Compound	Space group	System	Method	Remark	Result
orthorhombic Au2O3	Fdd2, orthorhombic	-	r2SCAN meta-GGA	-	orientationally averaged effective hole mass (harmonic average) 2.116 m_e
tetragonal GaNi2Hf2	P4/mbm, tetragonal	-	r2SCAN-L	doubtful: it includes the strain energy of another functional's geometry	formation energy -0.55 eV atom⁻¹
monoclinic ordered Cd0.75Hg0.25S0.75Se0.25	Cm, monoclinic	substitutional Cu on the Hg site, 1 in 4	GGA-PBEsol	doubtful	total magnetic moment per cell 0.481 Bohr magnetons; largest on-site spin moment 0.147 Bohr magnetons
AgCu2Zn3	P4/mmm	-	r2SCAN meta-GGA	-	average DOS within approximately ±0.4 eV of the Fermi level 0.219 states/eV per atom